First-principles data

Formula, System, Theory, Remark, Shortest bond length Si-Si [Å], Longest bond length Si-Si [Å], Bond length Si-Sb (to the adsorbate) [Å]
Si(100)-(2×1) with the dangling bond of every dimer atom saturated by one H, "surface Si atom (bonded to 3 Si, and to Sb of the adsorbate; level with the adsorbate-free surface's top heavy atom) beside the adsorbed product of the step Si-H* + Sb(NMe2)3 → Si-Sb(NMe2)2* + HNMe2, at a coverage of 0.85/nm²", r2SCAN+rVV10, the product may have lower forms, 2.36, 2.42, 2.61